DFT results

Formula  Symmetry  System  Method  Remark  Fault energy [mJ/m²]
CdTe  F-43m  antiphase boundary on (110), after sliding sideways from the ideal structure  LDA on r²SCAN geometries  not checked against measurements  923
TaC  Fm-3m  coherent twin on (111) whose composition plane is a cation layer  r2SCAN  not checked against measurements  214
ZnO  P6_3mc  I3 stacking fault, also called T2, on the (0001) plane  LDA on r²SCAN geometries  not checked against measurements  51.2
GaP  F-43m  shifted antiphase boundary (APB) on the (110) plane, with an in-plane translation away from the ideal structure  HSE06 on r²SCAN geometries  not checked against measurements  801
Hf  P6_3/mmc  coherent (10-11) twin boundary  LDA on r²SCAN geometries  not checked against measurements  155
SiC  P6_3mc  (5,3) triple Shockley-type stacking fault on the (0001) plane, polytype 4H (Ramsdell), Zhdanov stacking sequence running towards the Si face  r²SCAN with an RPA correction  not checked against measurements  -12.2
Cu  Fm-3m  coherent (111) twin boundary, biaxially compressed by 2% in the plane  r2SCAN  not checked against measurements  21.2
ISF on (111) in a chemically disordered fcc Ag0.75Pd0.25 alloy  -  segregation-free  RPBE on r²SCAN geometries  the same calculation in r2SCAN missed its lab check  22.5
Ru  P6_3/mmc  (0001) I2 intrinsic stacking fault, εxx = εyy = +2%, with x and y in the plane  r2SCAN  not checked against measurements  731
InN  P63mc  inversion domain boundary of the type IDB* on (10-10), under 3% tensile strain along the plane's normal, counting the work against that constant stress  r2SCAN  not checked against measurements  169
GaSb  F-43m  intrinsic SF on (111), εxx = εyy = +2%, with x and y in the plane  LDA on r²SCAN geometries  not checked against measurements  60.8
ISF on (111) in a chemically disordered fcc Al0.917Ge0.083 alloy  -  segregation-free  RPBE on r²SCAN geometries  the same calculation in r2SCAN missed its lab check  87.3
Mo  Im-3m  coherent (112) twin boundary, biaxially compressed by 2% in the plane  r2SCAN  not checked against measurements  593
C  Fd-3m  coherent (111) twin boundary, n-type, carrier concentration 10×10²⁰ cm⁻³  LDA on r²SCAN geometries  not checked against measurements  143
AlRh  Pm-3m  APB on (110), shift vector 1/2[1-11], laterally offset from the ideal fault structure  PBEsol on r²SCAN geometries  the same calculation in r2SCAN missed its lab check  691
Ge  Fd-3m  intrinsic SF on (111), short repeat cell  PBEsol on r²SCAN geometries  the same calculation in r2SCAN missed its lab check on alloys  69.5